Calculated properties

When a Ga atom (bonded to 5 O; 3.89 Å from the defect) at an O vacancy (charge 0; the missing O was bonded to 2 In and 2 Zn; nearest metals In at 1.7 Å, Zn at 1.9 Å, In at 2.1 Å, Zn at 2.1 Å and Ga at 3.4 Å) in low-density amorphous structure of InGaZnO<sub>4</sub> at 5.24 grams per cubic centimetre is calculated with r2SCAN (remark: not checked against measurements; a learned potential made the glass; with the core hole its sign may differ), the initial-state gallium 1s core-electron binding energy minus its mean value in the film without defects is -0.14 eV and the Ga 1s binding energy shift in the initial-state approximation, relative to the same atom without the defect is -0.03 eV.